First-principles data

crystal	symmetry	case	theory	volume [Å³ per atom]
MgHg7S4Se4	P3m1	-1.2% biaxial strain in the (11-20) plane	N12	27